Simulation summary

[r2SCAN] NH4AlGeO4 (space group #33): heat of formation = -1.53 eV/atom
[r2SCAN] CdZnSiTe4 (space group I-4): heat of formation = -0.35 eV/atom
[r2SCAN] Zr5HfN8 (space group #166): heat of formation = -1.78 eV/atom
[PBEsol] Th3YN5 (space group #63): heat of formation = -1.64 eV/atom
[r2SCAN] NbAlBa4O8 (space group #65): heat of formation = -3.13 eV/atom
[optB86b-vdW] Na8CsBr (space group #160): heat of formation = -0.28 eV/atom
[r2SCAN] ZnCd2Br6 (space group #162): heat of formation = -1.03 eV/atom
[r2SCAN0] Pa2MgO6 (space group #15): heat of formation = -3.78 eV/atom